First-principles data

[r2SCAN+D3(BJ)] NaO2Cl [C2/c], -0.5% uniaxial strain along [001]: computed lowest direct bandgap = 2.904 eV
[DFT-r2SCAN] Be2Cd2Se3S [Cm], on the lattice of Be2Zn2Se3S (remark: without LO-TO splitting): highest optical phonon frequency at Γ = 585 1/cm
[DFT-PBEsol] CsSnTeS2 [P1]: lowest q = 0 optical phonon frequency ν_opt (minus sign if imaginary) = 34.30 1/cm
[SG4] Mg5PdAl [P4/mmm]: atomic volume = 20.2 A^3/atom
[DFT (LDA)] V2Pd3 [I4/mmm]: atomic volume = 13.5 A^3/atom
[PET-OMat-S (machine-learned potential)] Zr2As [I4/mmm]: formation enthalpy = -0.89 eV/atom
[DD-RSH-CAM] Lu2TiO5 [C2/c]: computed lowest direct bandgap = 6.413 eV
[WC] Na2Ag2Cl3Br [P4/mmm]: hole effective mass (harmonic mean over directions) = 0.573 m_e
[SCAN] Sc3Rh2 [P-3m1] (remark: doubtful: it includes the strain energy of another functional's geometry): formation enthalpy = -0.90 eV/atom
[DFT-PBEsol] ZnInGaSe2STe [P1]: formation enthalpy = -0.54 eV/atom
[DFT-PBEsol] AuIn3 [Pmm2]: K0 = 59 GPa
[DFT-PBEsol] Nb2Ni [I4/mcm]: lowest q = 0 optical phonon frequency ν_opt (minus sign if imaginary) = 94.35 1/cm